{"compound": "YScAlN3 (yttrium scandium aluminum nitride)", "space_group": "I4mm", "method": "GGA-PBE", "electron effective mass m* [m_0]": 0.21}
{"compound": "GeSn2S3Se3", "system": "2D form", "method": "DFT-LDA", "electron effective mass m* [m_0]": 0.32}
{"compound": "HgBr2 (mercury bromide)", "system": "2D form", "method": "DFT-LDA", "electron effective mass m* [m_0]": 0.48}
{"compound": "Al2Ga2SiO8", "space_group": "C2/m", "method": "GGA-PBE", "electron effective mass m* [m_0]": 0.36}
{"compound": "KHgBr3", "space_group": "R3c", "method": "LAK", "electron effective mass m* [m_0]": 0.33}
{"compound": "AlPO4", "space_group": "I-4", "method": "DFT-LDA", "electron effective mass m* [m_0]": 0.57}
{"compound": "Ge4SSe2Te", "space_group": "Pm", "method": "DFT-LDA", "electron effective mass m* [m_0]": 0.26}
{"compound": "Ca5ZnO6 (calcium zinc oxide)", "space_group": "P-6m2", "system": "biaxially strained by -1.5% in the (0001) plane", "method": "r2SCAN meta-GGA", "electron effective mass m* [m_0]": 0.50}
{"compound": "Sr2HfTiO6 (strontium hafnium titanium oxide)", "space_group": "Amm2", "system": "biaxially strained by +0.75% in the (001) plane", "method": "r2SCAN meta-GGA", "electron effective mass m* [m_0]": 1.97}
{"compound": "Sn3SiO8", "space_group": "Cmmm", "system": "biaxially strained by +3% in the (100) plane", "method": "GGA-PBE", "electron effective mass m* [m_0]": 0.17}
{"compound": "SnGeSe2", "system": "sheet, +2.4% biaxial strain in its plane", "method": "DFT-LDA", "electron effective mass m* [m_0]": 0.15}
{"compound": "WMoO6", "space_group": "P4cc", "method": "LAK", "remark": "doubtful", "electron effective mass m* [m_0]": 0.30}